Computed values

crystal  functional  Sn-Si internuclear distance to the outgoing ligand in the undissociated reactant [Å]  total WMBO to the leaving ligand  relaxed force constant of the dissociating bond [N/m]  QTAIM charge of the leaving ligand in the reactant [e]  D$_{e}$ (frozen fragment geometries) [kJ/mol]
gas-phase reaction Sn(SiH3)4 → Sn(SiH3)3 + SiH3  PBE0-D3(BJ)  2.565  0.97  133  -0.04  272